Task: estimate the HSE06 result for C₉H₇BN₁₀ (space group P-1).
Answer: calculated min. direct gap 3.56 eV and calculated E_g^SOC 3.51 eV

Task: estimate the r2SCAN result for MoCr5Si2 (space group P-4m2).
Answer: interband part of Im ε(ω) at a photon energy of 3 eV 23 and interband part of Im ε(ω) at a photon energy of 5 eV 9.9

Q: What does r2SCAN give for VRhPdZn (space group P4mm)?
A: The mean Bader charge on vanadium atoms is 1.15 e, the mean Bader charge on rhodium atoms is -0.83 e, the mean Bader charge on palladium atoms is -0.70 e and the mean Bader charge on zinc atoms is 0.39 e.

Task: estimate the r2SCAN result for ScFe₃C (space group Pm-3m).
Answer: bare plasma frequency ω_pl 2.74 eV, square root of the mean-square Fermi velocity 2.28 ×10⁵ m/s and ρ·λ 16.2 ×10⁻¹⁶ Ω m²

Q: What does r²SCAN shifted to the HSE06 gap give for Cd₂P₂O₇ (space group P-1)?
A: The optical absorption edge at 1 μm⁻¹ (direct transitions only) is 5.79 eV, the calculated E_onset − E_g is 1.05 eV, the optical absorption edge at 10 μm⁻¹ (direct transitions only) is 6.78 eV, the α at 589 nm (direct transitions only) is 0.00 per μm and the maximum theoretical PV efficiency for a 0.5-micrometer-thick absorber (direct absorption only) is 0.0 %.

Q: What does r2SCAN give for LaCoRhGe₂ (space group I-4m2)?
A: The distance between the nearest cobalt and germanium atoms is 2.42 Å, the distance between the nearest rhodium and germanium atoms is 2.42 Å and the distance between the nearest lanthanum and germanium atoms is 3.28 Å.

Q: What does r2SCAN give for BaTiS₃ (space group Cmc2₁)?
A: The absolute value of the nuclear quadrupole coupling constant of titanium is 15.2 MHz and the highest Ti NQR frequency is 3.05 MHz.

Q: What does r2SCAN give for PdAuZn₂ (space group Pmma)?
A: The density of states at the Fermi level with spin-orbit coupling is 0.26 per eV per atom.

Task: estimate the r2SCAN result for Mg₂ZrPt₃ (space group P-3m1).
Answer: n(Zr 4d) per atom summed over filled states 3.1, E_F-referenced center of mass of the occupied Zr 4d partial DOS -3.46 eV, n(Pt 5d) per atom summed over filled states 9.2 and E_F-referenced center of mass of the occupied Pt 5d partial DOS -3.60 eV

Task: estimate the r2SCAN result for Ag₆AuSb (space group P4/mmm).
Answer: volume per atom 18 Å³ per atom

Q: What does r2SCAN give for HfCr₃Ge₂ (space group P6₃/mmc)?
A: The density of states at the Fermi level with spin-orbit coupling is 0.41 per eV per atom.

Task: estimate the r2SCAN result for Ca₃Au₇Sn₃ (space group P6₃/m).
Answer: distance between the nearest gold and tin atoms 2.76 Å and distance between the nearest calcium and gold atoms 2.95 Å